DFT results

We ran LDA (VWN) on NpTe (Pm-3m) and found that its density of states within about 0.4 eV of the Fermi energy is 3.111 states/eV per atom, its DOS spin polarization near EF is 85.12 % and its largest local spin magnetic moment μ_spin is 3.999 μ_B. We ran r2SCAN on a neutral Ga antisite on the La site in LaCu₂GaGe (I4mm) (25-atom cell) and found that its density of states within about 0.4 eV of the Fermi energy is 0.365 states/eV per atom.